Relaxed structures from a DFT study of these cases:
- the reaction Ni* + Cl* + HI(g) → NiI* + HCl(g) at the added Ni atom (originally bonded to 4 Cl) on NiCl2(10-14) with one added NiCl2 unit
- the reaction NiI* + Cl* → NiClI(g) at the added Ni atom (originally bonded to 4 Cl) on NiCl2(10-14) with one added NiCl2 unit
- the reaction Ni* + 2 Cl* → NiCl2(g) at the added Ni atom (originally bonded to 4 Cl) on NiCl2(10-14) with one added NiCl2 unit
- the reaction Ni* + 2 Cl* + HI(g) → NiClI(g) + HCl(g) at the added Ni atom (originally bonded to 4 Cl) on NiCl2(10-14) with one added NiCl2 unit
- the etch reaction NiCl2(s) + HI(g) → NiClI(g) + HCl(g) of bulk NiCl2 (R-3m)
- the added Ni atom (originally bonded to 4 Cl) carrying 1 I (the surface has 1 Cl fewer) on NiCl2(10-14) with one added NiCl2 unit

They can include metastable forms and reference structures, such as a clean host or a free molecule. Learned potentials proposed many of the starting structures, and made any amorphous part.

A slab (Cl49INi25, net moment 50 μB), relaxed in r2SCAN+rVV10 with the first 18 atoms held:
75
Lattice="12.4831 0 0 -4.6805 11.5724 0 0 0 30" pbc="T T F"
Cl 9.55 1.821 6
Cl 6.689 3.749 6
Cl 3.828 5.678 6
Cl 0.968 7.607 6
Cl -1.893 9.536 6
Cl 7.73 11.464 6
Cl 4.924 1.132 6.312
Cl 2.064 3.06 6.312
Cl -0.797 4.989 6.312
Cl 8.825 6.918 6.312
Cl 5.965 8.847 6.312
Cl 3.104 10.775 6.312
Ni 7.295 1.563 6.384
Ni 4.435 3.492 6.384
Ni 1.574 5.42 6.384
Ni -1.287 7.349 6.384
Ni 8.336 9.278 6.384
Ni 5.475 11.207 6.384
Cl 2.518 0.641 8.745
Ni 4.868 1.045 8.715
Cl 7.225 1.457 8.701
Ni 1.999 2.971 8.718
Cl 4.361 3.383 8.7
Ni -0.858 4.899 8.731
Cl 1.5 5.312 8.703
Ni 8.767 6.826 8.723
Cl -1.359 7.24 8.703
Cl 3.556 8.358 8.75
Ni 5.906 8.76 8.715
Cl 8.264 9.169 8.7
Cl 0.696 10.287 8.749
Ni 3.046 10.688 8.715
Cl 5.403 11.103 8.702
Cl -0.353 2.573 8.765
Cl 9.28 4.5 8.775
Cl 6.418 6.432 8.753
Cl 0.124 0.151 11.147
Ni 2.482 0.577 11.13
Cl 4.825 0.977 11.102
Cl 1.962 2.898 11.105
Cl -0.897 4.833 11.131
Ni 6.369 6.368 11.147
Cl 8.719 6.772 11.115
Ni 3.506 8.29 11.138
Cl 5.859 8.693 11.105
Ni 0.654 10.221 11.139
Cl 2.999 10.619 11.103
Cl 9.736 2.11 11.243
Ni -0.398 2.501 11.16
Cl 6.869 4.043 11.154
Ni 9.232 4.438 11.177
Cl 4.01 5.955 11.165
Cl 1.148 7.881 11.162
Cl -1.701 9.809 11.165
Ni 0.099 0.049 13.454
Cl 2.442 0.493 13.545
Ni 6.781 3.921 13.466
Ni 3.939 5.854 13.486
Ni 1.083 7.773 13.48
Cl 3.448 8.216 13.547
Ni -1.752 9.704 13.485
Cl -0.412 2.357 13.557
Cl 9.141 4.383 13.583
Cl 6.3 6.289 13.558
Cl 0.604 10.137 13.554
Cl 7.337 1.713 13.715
Ni 9.649 2.042 13.656
Cl 5.556 11.238 13.653
Cl 4.53 3.666 13.858
Cl 1.686 5.592 13.869
Cl -1.17 7.52 13.87
Cl 8.472 9.456 13.879
Ni 5.238 11.265 15.912
Cl 9.811 1.866 16.034
I 5.59 9.147 16.957

A slab (Cl49INi25, net moment 50 μB), relaxed in r2SCAN+rVV10 with the first 18 atoms held:
75
Lattice="12.4831 0 0 -4.6805 11.5724 0 0 0 30" pbc="T T F"
Cl 9.55 1.821 6
Cl 6.689 3.749 6
Cl 3.828 5.678 6
Cl 0.968 7.607 6
Cl -1.893 9.536 6
Cl 7.73 11.464 6
Cl 4.924 1.132 6.312
Cl 2.064 3.06 6.312
Cl -0.797 4.989 6.312
Cl 8.825 6.918 6.312
Cl 5.965 8.847 6.312
Cl 3.104 10.775 6.312
Ni 7.295 1.563 6.384
Ni 4.435 3.492 6.384
Ni 1.574 5.42 6.384
Ni -1.287 7.349 6.384
Ni 8.336 9.278 6.384
Ni 5.475 11.207 6.384
Cl 2.517 0.642 8.746
Ni 4.868 1.045 8.715
Cl 7.225 1.457 8.702
Ni 2 2.972 8.718
Cl 4.362 3.384 8.701
Ni -0.857 4.901 8.73
Cl 1.501 5.313 8.704
Ni 8.768 6.829 8.723
Cl -1.358 7.242 8.704
Cl 3.555 8.36 8.749
Ni 5.906 8.761 8.715
Cl 8.265 9.171 8.701
Cl 0.695 10.288 8.75
Ni 3.047 10.689 8.715
Cl 5.403 11.104 8.703
Cl -0.353 2.575 8.764
Cl 9.281 4.503 8.774
Cl 6.417 6.433 8.752
Cl 0.126 0.152 11.149
Ni 2.482 0.578 11.131
Cl 4.823 0.976 11.102
Cl 1.961 2.899 11.105
Cl -0.895 4.836 11.129
Ni 6.369 6.368 11.146
Cl 8.719 6.774 11.114
Ni 3.506 8.29 11.138
Cl 5.857 8.693 11.104
Ni 0.654 10.221 11.139
Cl 2.998 10.619 11.102
Cl 9.736 2.115 11.24
Ni -0.397 2.502 11.159
Cl 6.87 4.043 11.153
Ni 9.233 4.441 11.176
Cl 4.008 5.956 11.166
Cl 1.149 7.881 11.163
Cl -1.702 9.808 11.167
Ni 0.101 0.051 13.457
Cl 2.442 0.493 13.547
Ni 6.781 3.92 13.466
Ni 3.937 5.852 13.487
Ni 1.081 7.774 13.481
Ni -1.755 9.705 13.487
Cl -0.413 2.36 13.554
Cl 9.142 4.387 13.581
Cl 6.299 6.287 13.556
Cl 3.448 8.216 13.55
Cl 0.604 10.137 13.553
Cl 5.554 11.239 13.635
Cl 7.342 1.711 13.712
Ni 9.654 2.05 13.658
Cl 4.53 3.665 13.858
Cl 1.684 5.593 13.87
Cl -1.172 7.521 13.871
Cl 8.47 9.459 13.893
Ni 5.116 11.274 15.865
Cl 9.814 1.879 16.032
I 5.585 9.237 17.02

A slab (Cl49INi25, net moment 50 μB), relaxed in r2SCAN+rVV10 with the first 18 atoms held:
75
Lattice="12.4831 0 0 -4.6805 11.5724 0 0 0 30" pbc="T T F"
Cl 9.55 1.821 6
Cl 6.689 3.749 6
Cl 3.828 5.678 6
Cl 0.968 7.607 6
Cl -1.893 9.536 6
Cl 7.73 11.464 6
Cl 4.924 1.132 6.312
Cl 2.064 3.06 6.312
Cl -0.797 4.989 6.312
Cl 8.825 6.918 6.312
Cl 5.965 8.847 6.312
Cl 3.104 10.775 6.312
Ni 7.295 1.563 6.384
Ni 4.435 3.492 6.384
Ni 1.574 5.42 6.384
Ni -1.287 7.349 6.384
Ni 8.336 9.278 6.384
Ni 5.475 11.207 6.384
Ni 4.866 1.042 8.714
Cl 7.227 1.456 8.703
Ni 2.005 2.974 8.718
Cl 4.363 3.383 8.7
Ni -0.854 4.907 8.728
Cl 1.505 5.316 8.702
Ni 8.767 6.831 8.718
Cl -1.355 7.247 8.701
Cl 3.554 8.355 8.749
Ni 5.904 8.759 8.716
Cl 8.261 9.173 8.701
Cl 0.691 10.285 8.75
Ni 3.042 10.685 8.713
Cl 5.402 11.097 8.703
Cl 2.51 0.643 8.756
Cl -0.345 2.58 8.77
Cl 9.282 4.503 8.767
Cl 6.415 6.429 8.756
Ni 2.475 0.58 11.145
Cl 4.819 0.977 11.101
Cl 1.975 2.91 11.107
Cl -0.888 4.853 11.122
Ni 6.372 6.368 11.145
Cl 8.718 6.781 11.104
Ni 3.506 8.286 11.139
Cl 5.858 8.693 11.104
Ni 0.643 10.215 11.139
Cl 2.996 10.613 11.096
Cl 0.116 0.17 11.188
Cl 9.762 2.136 11.247
Ni -0.377 2.521 11.165
Cl 6.875 4.027 11.188
Ni 9.239 4.454 11.164
Cl 4.017 5.946 11.175
Cl 1.15 7.874 11.179
Cl -1.716 9.809 11.174
Ni 0.081 0.087 13.511
Ni 6.811 3.963 13.509
Ni 3.951 5.865 13.499
Ni 1.096 7.801 13.51
Cl 3.466 8.22 13.535
Ni -1.765 9.719 13.495
Cl 0.602 10.155 13.533
Cl 2.439 0.505 13.559
Cl -0.359 2.418 13.565
Cl 9.138 4.429 13.566
Cl 6.315 6.307 13.558
Cl 7.374 1.635 13.712
Ni 9.763 2.138 13.654
Cl 5.515 11.31 13.711
Cl 4.58 3.678 13.909
Cl 1.704 5.612 13.889
Cl -1.16 7.54 13.892
Cl 8.452 9.485 13.909
Ni 8.537 0.317 15.372
Cl 9.741 2.103 15.991
I 2.784 10.284 16.822

A slab (Cl49INi25, net moment 50 μB), relaxed in r2SCAN+rVV10 with the first 18 atoms held:
75
Lattice="12.4831 0 0 -4.6805 11.5724 0 0 0 30" pbc="T T F"
Cl 9.55 1.821 6
Cl 6.689 3.749 6
Cl 3.828 5.678 6
Cl 0.968 7.607 6
Cl -1.893 9.536 6
Cl 7.73 11.464 6
Cl 4.924 1.132 6.312
Cl 2.064 3.06 6.312
Cl -0.797 4.989 6.312
Cl 8.825 6.918 6.312
Cl 5.965 8.847 6.312
Cl 3.104 10.775 6.312
Ni 7.295 1.563 6.384
Ni 4.435 3.492 6.384
Ni 1.574 5.42 6.384
Ni -1.287 7.349 6.384
Ni 8.336 9.278 6.384
Ni 5.475 11.207 6.384
Cl 2.51 0.643 8.748
Ni 4.867 1.043 8.706
Cl 7.228 1.46 8.703
Ni 2.006 2.975 8.715
Cl 4.368 3.385 8.699
Ni -0.858 4.905 8.733
Cl 1.504 5.315 8.702
Ni 8.768 6.83 8.725
Cl -1.357 7.243 8.701
Cl 3.557 8.358 8.743
Ni 5.907 8.764 8.714
Cl 8.264 9.175 8.701
Cl 0.691 10.285 8.739
Ni 3.044 10.688 8.706
Cl 5.404 11.105 8.702
Cl -0.349 2.578 8.779
Cl 9.277 4.498 8.799
Cl 6.417 6.432 8.771
Ni 2.483 0.58 11.137
Cl 4.823 0.971 11.089
Cl 1.994 2.913 11.097
Cl -0.884 4.856 11.13
Cl 8.727 6.79 11.115
Ni 3.505 8.298 11.133
Cl 5.857 8.72 11.098
Ni 0.641 10.206 11.125
Cl 2.991 10.619 11.085
Cl 0.131 0.175 11.2
Ni -0.363 2.527 11.174
Ni 9.243 4.46 11.207
Cl 4.023 5.968 11.19
Ni 6.378 6.397 11.162
Cl 1.149 7.872 11.155
Cl -1.716 9.807 11.161
Cl 9.769 2.139 11.314
Cl 6.875 4.053 11.256
Ni 0.149 0.108 13.529
Ni 3.941 5.95 13.517
Ni 1.071 7.782 13.485
Cl 3.441 8.267 13.528
Ni -1.762 9.694 13.482
Cl 0.581 10.105 13.533
Cl 2.49 0.505 13.551
Cl -0.284 2.451 13.556
Ni 6.799 4.082 13.589
Cl 9.16 4.438 13.614
Cl 6.326 6.41 13.57
Ni 9.846 2.145 13.727
Cl 5.632 11.314 13.769
Cl 1.696 5.624 13.884
Cl -1.186 7.502 13.853
Cl 8.48 9.493 13.93
I 7.175 1.47 13.983
Cl 4.554 3.804 13.98
Ni 8.901 0.238 15.634
Cl 10.02 2.126 16.066
Cl 3.281 10.192 16.601
